We ran LAK on r2SCAN geometries on a Zn atom (bonded to 3 O and 1 H; to 4 O without the defect; 1.86 Å from the defect) at an O vacancy holding one H (charge +1; as H on metal; the missing O was bonded to 1 Ga and 3 Zn; nearest metals Ga at 1.8 Å, Zn at 2.1 Å, Zn at 2.3 Å, Zn at 2.8 Å and Zn at 2.9 Å) in a-InGaZnO4 (cooling rate 270 K/ps) (remark: such values missed their lab check; a learned potential made the glass) and found that its zinc-67 quadrupolar coupling C_Q is 35.3 MHz.